Within DFT-r2SCAN, an O atom (bonded to 2 In and 1 Ga; 2.74 Å from the defect) at an O vacancy (charge 0; the missing O was bonded to 2 In and 1 Ga; nearest metals Ga at 1.6 Å, In at 1.7 Å, In at 2.5 Å, In at 3.5 Å and In at 3.5 Å) in amorphous InGaZnO4 generated with a cooling rate of 270 K/ps (remark: such values missed their lab check; a learned potential made the glass) is found to have a quadrupole coupling C_Q of ¹⁷O of 3.51 MHz and a field-gradient asymmetry η of 0.71.